Simulation summary

| Compound | Symmetry | Theory | Energy of mixing ΔE_mix (reference states: ZrWO₅ and HfWO₅, both in space group Cc) [meV atom⁻¹] |
|---|---|---|---|
| W₂ZrHfO₁₀ | P1 | LDA | 0.211 |